First-principles data

1. MnSiO3 (Pbcn), (001) surface, ending in O over SiO: r2SCAN+U filled surface states above valence top 0.39 eV, tensile surface stress averaged over directions 0.7 N/m
2. (Cu0.75Ag0.25)2O (No. 224), random-alloy phase: r2SCAN mean nearest neighbour distances (Cu–O) 1.83 Å, mean nearest neighbour distances (Ag–O) 2.12 Å
3. SmAu3Al7 (01-12) (No. 167), terminated by a half layer of Al, with Au beneath and, on the other side, terminated by a half layer of Al, with Al and AuAl beneath: r2SCAN mean surface energy 1.44 J/m², mean tensile surface stress averaged over directions 0.9 N/m
4. BaMo4O8(PO4)2 (I-42m), Pr on Ba's site: r2SCAN with HSE06 band edges (remark: further charges may be stable) unpaired electrons outside 4f shells (charge +1) 0.00, unpaired electrons outside 4f shells (charge 0) 1
5. lithium scandium oxide (No. 141), Li_i defect, defect formation energy minimized over growth conditions: r2SCAN with HSE06 band edges (remark: further charges may be stable) formation energy with Fermi level in mid gap -0.53 eV
6. BN, Sb migration by the interstitial mechanism, zinc-blende, charge +3: r2SCAN (remark: r2SCAN's barrier changed by -0.38 eV from the smaller supercell to the larger, so it may not be converged in the cell's size; this method missed its lab check) migration barrier (in all three dimensions) 6.19 eV
7. GaAlP2 (R3m), Si on Ga's site, in the growth that favours it most: r2SCAN with HSE06 band edges formation energy with Fermi level at valence band top (charge +1) -1.07 eV, formation energy with Fermi level at valence band top (charge 0) 1.14 eV, formation energy with Fermi level at valence band top (charge -1) 3.69 eV
8. BiCuOSe (P4/nmm), neutral Bi vacancy, Bi-rich: r2SCAN defect formation energy 0.8 eV